{"formula": "Pt2Si", "sg": "I4/mmm", "case": "free-standing 1.22 nm thick (112) film, 6 atomic layers, 300 K, current along [11-1]", "xc": "RPBE on rescaled r2SCAN geometries", "remark": "not checked against measurements", "width-normalised ballistic conductance for a chemical potential shift of -0.2 eV [G₀/nm]": 9.16, "width-normalised ballistic conductance for a chemical potential shift of -0.1 eV [G₀/nm]": 8.77, "width-normalised ballistic conductance for a chemical potential shift of +0.1 eV [G₀/nm]": 8.38, "width-normalised ballistic conductance for a chemical potential shift of +0.2 eV [G₀/nm]": 10.6}
{"formula": "amorphous solid Ti36Al24C40", "case": "quenched from the melt", "xc": "GGA-PBEsol", "remark": "some light atoms bonded to each other; not fully relaxed; a learned potential made the glass", "typical nearest-neighbour Al–Al separation [angstrom]": 2.68, "typical distance from Al to its nearest Ti neighbor [angstrom]": 2.67, "typical distance from Al to its nearest C neighbor [angstrom]": 2.02, "typical nearest-neighbour Ti–Ti separation [angstrom]": 2.81, "typical distance from Ti to its nearest C neighbor [angstrom]": 2.07, "typical nearest-neighbour C–C separation [angstrom]": 2.64}
{"formula": "AlH2(CH3)(ads) → AlH2(ads) + CH3(ads) on mixed-terminated (Al/Ru) RuAl(110)", "xc": "r2SCAN+rVV10//rev-vdW-DF2", "remark": "the same calculation in rev-vdW-DF2 missed its lab check; a bond is so stretched that an adsorbate may be little more than its pieces; the barrier may be far too high, as the path may not begin at the reactant's lowest pose; no saddle, as the path falls straight to the products; the slab's lower magnetic state isn't used", "energy of the highest point on the proposed path relative to the adsorbed reactant [eV]": 1.32}
{"formula": "amorphous In-Ga-Zn oxide (In:Ga:Zn = 1:3:2)", "case": "O atom (bonded to 2 Ga and 1 Zn; 3.36 Å from the defect) at interstitial H (charge -1; as a hydroxyl; nearest metals Ga at 2.5 Å, Zn at 2.5 Å, Zn at 2.6 Å, Ga at 2.7 Å and In at 2.9 Å)", "xc": "r²SCAN", "remark": "not checked against measurements; a learned potential made the glass; metals trap two of the electrons, and in HSE06 such forms are almost never as stable as charge +1; includes a lasting rearrangement of the glass; without the cell's charged background, about 0.2 eV higher per unit of positive charge; with the core hole its sign may differ", "initial-state O 1s binding energy relative to the average for oxygen in the defect-free film [eV]": -0.02, "initial-state O 1s core-level shift (CLS) from the same atom's binding energy in the pristine structure [eV]": -0.86}